First-principles data

## gaseous SnCl3(StBu), name: (tert-butanethiolato)trichlorotin
ωB97M-V//ωB97X-D3(BJ) results
Cl-centred 3p character of the orbital holding the additional electron in the structurally relaxed anion: 38 %
Sn-centred 5s character of the orbital holding the additional electron in the structurally relaxed anion: 31 %
Sn-centred 5p character of the orbital holding the additional electron in the structurally relaxed anion: 16 %
S-centred 3p character of the orbital holding the additional electron in the structurally relaxed anion: 10 %
√⟨r²⟩ of the excess-electron orbital at the anion's equilibrium structure: 2.4 Å

## gaseous SnCl3(OAc), name: (acetato)trichlorotin
ωB97M-V//ωB97X-D3(BJ) results
Cl-centred 3p character of the orbital holding the additional electron in the structurally relaxed anion: 43 %
Sn-centred 5s character of the orbital holding the additional electron in the structurally relaxed anion: 33 %
Sn-centred 5p character of the orbital holding the additional electron in the structurally relaxed anion: 15 %
O-centred 2p character of the orbital holding the additional electron in the structurally relaxed anion: 4 %
√⟨r²⟩ of the excess-electron orbital at the anion's equilibrium structure: 2.3 Å

## gaseous SiCl3(NMe2), name: trichloro(dimethylamino)silane
ωB97M-V//ωB97X-D3(BJ) results
Cl-centred 3p character of the orbital holding the additional electron in the structurally relaxed anion: 35 %
Si-centred 3s character of the orbital holding the additional electron in the structurally relaxed anion: 26 %
Si-centred 3p character of the orbital holding the additional electron in the structurally relaxed anion: 26 %
contribution from outside the free atoms' occupied shells to the extra electron's orbital in the optimised anion: 4 %
√⟨r²⟩ of the excess-electron orbital at the anion's equilibrium structure: 2.1 Å

## gaseous CH2(SiCl3)2, name: bis(trichlorosilyl)methane
ωB97M-V//ωB97X-D3(BJ) results
Cl-centred 3p character of the orbital holding the additional electron in the structurally relaxed anion: 37 %
Si-centred 3p character of the orbital holding the additional electron in the structurally relaxed anion: 29 %
Si-centred 3s character of the orbital holding the additional electron in the structurally relaxed anion: 26 %
contribution from outside the free atoms' occupied shells to the extra electron's orbital in the optimised anion: 4 %
√⟨r²⟩ of the excess-electron orbital at the anion's equilibrium structure: 2.1 Å

## gaseous Ge(CH2tBu)Cl3, name: trichloro(neopentyl)germane
ωB97M-V//ωB97X-D3(BJ) results
Cl-centred 3p character of the orbital holding the additional electron in the structurally relaxed anion: 38 %
Ge-centred 4s character of the orbital holding the additional electron in the structurally relaxed anion: 24 %
Ge-centred 4p character of the orbital holding the additional electron in the structurally relaxed anion: 24 %
C-centred 2p character of the orbital holding the additional electron in the structurally relaxed anion: 7 %
√⟨r²⟩ of the excess-electron orbital at the anion's equilibrium structure: 2.2 Å

## gaseous GeF2Cl2, name: dichlorodifluorogermane
ωB97M-V//ωB97X-D3(BJ) results
Cl-centred 3p character of the orbital holding the additional electron in the structurally relaxed anion: 43 %
Ge-centred 4s character of the orbital holding the additional electron in the structurally relaxed anion: 33 %
Ge-centred 4p character of the orbital holding the additional electron in the structurally relaxed anion: 12 %
F-centred 2p character of the orbital holding the additional electron in the structurally relaxed anion: 7 %
√⟨r²⟩ of the excess-electron orbital at the anion's equilibrium structure: 2.1 Å

## gaseous SnCl3(OtBu), name: (tert-butoxo)trichlorotin
ωB97M-V//ωB97X-D3(BJ) results
Cl-centred 3p character of the orbital holding the additional electron in the structurally relaxed anion: 42 %
Sn-centred 5s character of the orbital holding the additional electron in the structurally relaxed anion: 34 %
Sn-centred 5p character of the orbital holding the additional electron in the structurally relaxed anion: 14 %
O-centred 2p character of the orbital holding the additional electron in the structurally relaxed anion: 4 %
√⟨r²⟩ of the excess-electron orbital at the anion's equilibrium structure: 2.3 Å

## gaseous SiCl4(NHMe2), name: tetrachloro(dimethylamine)silicon
ωB97M-V//ωB97X-D3(BJ) results
Cl-centred 3p character of the orbital holding the additional electron in the structurally relaxed anion: 36 %
Si-centred 3s character of the orbital holding the additional electron in the structurally relaxed anion: 33 %
Si-centred 3p character of the orbital holding the additional electron in the structurally relaxed anion: 17 %
N-centred 2p character of the orbital holding the additional electron in the structurally relaxed anion: 5 %
contribution from outside the free atoms' occupied shells to the extra electron's orbital in the optimised anion: 5 %
√⟨r²⟩ of the excess-electron orbital at the anion's equilibrium structure: 2.2 Å

## gaseous SiCl3(OSiMe3), name: trichloro(trimethylsiloxy)silane
ωB97M-V//ωB97X-D3(BJ) results
Cl-centred 3p character of the orbital holding the additional electron in the structurally relaxed anion: 38 %
Si-centred 3s character of the orbital holding the additional electron in the structurally relaxed anion: 29 %
Si-centred 3p character of the orbital holding the additional electron in the structurally relaxed anion: 25 %
contribution from outside the free atoms' occupied shells to the extra electron's orbital in the optimised anion: 4 %
√⟨r²⟩ of the excess-electron orbital at the anion's equilibrium structure: 2.1 Å

## gaseous SnMeCl3, name: trichloro(methyl)tin
ωB97M-V//ωB97X-D3(BJ) results
Cl-centred 3p character of the orbital holding the additional electron in the structurally relaxed anion: 40 %
Sn-centred 5s character of the orbital holding the additional electron in the structurally relaxed anion: 31 %
Sn-centred 5p character of the orbital holding the additional electron in the structurally relaxed anion: 20 %
√⟨r²⟩ of the excess-electron orbital at the anion's equilibrium structure: 2.3 Å

## gaseous SO2Cl, name: chlorodioxosulfur
ωB97M-V//ωB97X-D3(BJ) results
Cl-centred 3p character of the orbital holding the additional electron in the structurally relaxed anion: 52 %
O-centred 2p character of the orbital holding the additional electron in the structurally relaxed anion: 27 %
S-centred 3p character of the orbital holding the additional electron in the structurally relaxed anion: 10 %
S-centred 3s character of the orbital holding the additional electron in the structurally relaxed anion: 8 %
√⟨r²⟩ of the excess-electron orbital at the anion's equilibrium structure: 1.9 Å

## gaseous SiCl3(NHtBu), name: (tert-butylamino)trichlorosilane
ωB97M-V//ωB97X-D3(BJ) results
Cl-centred 3p character of the orbital holding the additional electron in the structurally relaxed anion: 35 %
Si-centred 3s character of the orbital holding the additional electron in the structurally relaxed anion: 27 %
Si-centred 3p character of the orbital holding the additional electron in the structurally relaxed anion: 26 %
contribution from outside the free atoms' occupied shells to the extra electron's orbital in the optimised anion: 4 %
√⟨r²⟩ of the excess-electron orbital at the anion's equilibrium structure: 2.1 Å

## gaseous GeCpCl3, name: trichloro(cyclopentadienyl)germane
ωB97M-V//ωB97X-D3(BJ) results
Cl-centred 3p character of the orbital holding the additional electron in the structurally relaxed anion: 41 %
Ge-centred 4s character of the orbital holding the additional electron in the structurally relaxed anion: 27 %
Ge-centred 4p character of the orbital holding the additional electron in the structurally relaxed anion: 18 %
C-centred 2p character of the orbital holding the additional electron in the structurally relaxed anion: 9 %
√⟨r²⟩ of the excess-electron orbital at the anion's equilibrium structure: 2.3 Å

## gaseous SnFCl2, name: dichlorofluorotin
ωB97M-V//ωB97X-D3(BJ) results
Cl-centred 3p character of the orbital holding the additional electron in the structurally relaxed anion: 35 %
Sn-centred 5s character of the orbital holding the additional electron in the structurally relaxed anion: 34 %
Sn-centred 5p character of the orbital holding the additional electron in the structurally relaxed anion: 21 %
F-centred 2p character of the orbital holding the additional electron in the structurally relaxed anion: 7 %
√⟨r²⟩ of the excess-electron orbital at the anion's equilibrium structure: 2.1 Å

## gaseous GeMeCl3, name: trichloro(methyl)germane
ωB97M-V//ωB97X-D3(BJ) results
Cl-centred 3p character of the orbital holding the additional electron in the structurally relaxed anion: 42 %
Ge-centred 4s character of the orbital holding the additional electron in the structurally relaxed anion: 26 %
Ge-centred 4p character of the orbital holding the additional electron in the structurally relaxed anion: 22 %
C-centred 2p character of the orbital holding the additional electron in the structurally relaxed anion: 5 %
√⟨r²⟩ of the excess-electron orbital at the anion's equilibrium structure: 2.2 Å

## gaseous SnCl2(NMe2)2, name: dichlorobis(dimethylamido)tin
ωB97M-V//ωB97X-D3(BJ) results
Cl-centred 3p character of the orbital holding the additional electron in the structurally relaxed anion: 26 %
Sn-centred 5s character of the orbital holding the additional electron in the structurally relaxed anion: 26 %
Sn-centred 5p character of the orbital holding the additional electron in the structurally relaxed anion: 23 %
N-centred 2p character of the orbital holding the additional electron in the structurally relaxed anion: 16 %
√⟨r²⟩ of the excess-electron orbital at the anion's equilibrium structure: 2.3 Å